Computed values

Substitutional tin on the indium site (next to 4 As) in AlAs2In5P4 in #115 (substituted fraction x = 1/20) was studied in PET-MAD-S 1.6 (machine-learned potential), where its substitution energy equals 0.54 eV.
Within PBEsol, BaIrO6Sc in #149 is found to have a formation energy of -1.97 eV/atom.
Within r2SCAN, a (100)-oriented surface of HfNbTa in #107 (film thickness 8.4 Å) is found to have a surface energy of 2.18 J/m2.
Within r2SCAN, a (010)-oriented surface of HgMgTe3Zn in #8 (film thickness 4.5 Å) is found to have an electron affinity of 3.29 eV.
Substitutional sulfur on the tellurium site (next to 4 Cd) in Cd3HgTe4 in #38 (substituted fraction x = 1/16) was studied in r2SCAN+D3(BJ)-ATM (remark: doubtful: it includes the strain energy of another functional's geometry), where its substitution energy equals -0.43 eV.
Within r2SCAN, substitutional phosphorus on the carbon site (site 1 of 2) in C3SbTi4 in #194 (5.56% P doping) is found to have a lattice constant a of 3.174 Å, a lattice constant c of 23.31 Å, a mean distance from the doped site to its 6 nearest neighbours of 2.349 Å and a change in volume per atom of 1.973 %.
A (101)-oriented surface of BaSe2Zn in #84 (film thickness 8.5 Å) was studied in HSE06, where its calculated smallest direct gap equals 3.134 eV.
Substitutional nitrogen on the carbon site in WC-type CMo (substituted fraction x = 1/18) was studied in PBEsol+DMFT, where its largest lasting moment of a d shell in the paramagnet equals 0.029 μB and its largest instantaneous moment of a d shell equals 1.708 μB.
Within PBEsol, BrCsO3U in #11 is found to have a mean electronic relative permittivity of 3.858 and a long-wavelength refractive index (mean over directions) of 1.964.
A neutral H interstitial in W3CrCN3 in P3m1 (32-atom cell, from the pure elements) was studied in PET-OMat-S (machine-learned potential), where its formation energy equals 0.99 eV.
A neutral Al interstitial in In5AlAs6 in P-1 (36-atom cell, from the pure elements) was studied in PET-OMAD-S (machine-learned potential), where its formation energy equals -0.35 eV.
Within GAM, PtV8 in #139 is found to have a calculated band gap of 0.00 eV.
Within LDA (VWN), a (11-20)-oriented surface of anti-CdCl2-type Cs2O in #166 (film thickness 12.4 Å) (remark: doubtful: it includes the strain energy of another functional's geometry) is found to have a surface energy of 0.27 J/m2.
Within HISS, the (001) surface of MgScZr in P4/nmm (13.4 Å film) is found to have a density of states within about 0.2 eV of the Fermi level of 0.911 states/eV per atom.
A neutral zirconium vacancy (site 2 of 4) in CN7Zr8 in #123 (32-atom simulation cell) was studied in HSEsol, where its density of states within about 0.4 eV of the Fermi level equals 0.221 states/eV per atom.
Mo6S7Br in R-3 (far pair) was studied in MACE-MPA-0 (machine-learned potential), where its interaction energy of the pair (negative for attraction) equals -0.031 eV.